| Formula | Symmetry | Functional | Increase in Raman shift of the highest-energy Raman-allowed mode under a linear compression of 1% [cm^-1] |
|---|---|---|---|
| MoGaGe | P3212 | DFT-r2SCAN | 13.2 |
| tetragonal LaCoSi3 | I4mm | DFT-r2SCAN | 16.8 |